1. NbBrCl [P3m1]: HSE06+D3(BJ) bulk modulus 54 GPa